Nb6O (No. 70) | r2SCAN meta-GGA | incompressibility: 198 GPa
Cd2Zn2PSe2Br (No. 164) | r²SCAN+rVV10 | formation energy per atom: -0.5 eV per atom
Er6Pd2Pt (No. 189) | BEEF-vdW | ρ: 10.46 g/cm^3 | density of states at the Fermi energy: 1.07 per eV per atom
TlLa3O6 (Ia-3), (111) surface | r2SCAN meta-GGA | ionization potential: 5.1 eV
Ba2MgTe3 (No. 62) | r2SCAN meta-GGA | formation energy per atom: -1.8 eV per atom
ordered In0.5Ga1.5O3 (No. 2), hydrogen interstitial (H_i) | a hydrogen-like model (on r²SCAN's band mass) (remark: a hydrogen-like estimate) | depth of the defect donor level below the conduction band edge (DD-RSH-CAM functional): 0.03 eV | min(E_T − E_V, E_C − E_T) for the deepest defect level in DD-RSH-CAM: 0.03 eV
VCo3 (No. 221) | r2SCAN meta-GGA | incompressibility: 223 GPa
GeB4O7(010) surface (No. 31) | r2SCAN meta-GGA | ionization potential: 7.5 eV